Within r2SCAN meta-GGA, a vacancy of C next to a vacancy of C in 4H-SiC (P63mc) (4H polytype, charge +2, on the C site with 4 Si at 1.89 Å and the C site with 4 Si at 1.88 to 1.90 Å) (remark: such values missed their lab check) is found to have an initial-state C 1s core-level binding energy shift relative to the pristine crystal for an atom 4.5 Å from the defect center of 0.86 eV.
Within r2SCAN meta-GGA, N_C–O_C in diamond (carbon) (q = -1) (remark: such values missed their lab check) is found to have an initial-state C 1s core-level binding energy shift relative to the pristine crystal for an atom 1.8 Å from the defect center of 0.16 eV, a carbon 1s initial-state chemical shift in binding energy, referenced to the perfect lattice and averaged over the 2 atoms in the lower-valued of 2 distinct sets lying 2.0 Å from the centre of the defect of -0.04 eV, a carbon 1s initial-state chemical shift in binding energy, referenced to the perfect lattice and averaged over the 2 atoms in the higher-valued of 2 distinct sets lying 2.0 Å from the centre of the defect of 0.45 eV, an initial-state C 1s core-level binding energy shift relative to the pristine crystal for an atom 2.4 Å from the defect center of -4.56 eV, a carbon 1s initial-state chemical shift in binding energy, referenced to the perfect lattice and averaged over the 2 atoms in the lower-valued of 2 distinct sets lying 2.6 Å from the centre of the defect of -0.69 eV and an initial-state C 1s core-level binding energy shift relative to the pristine crystal for an atom 2.6 Å from the defect center (higher value of 2 inequivalent site types at that distance) of -0.48 eV.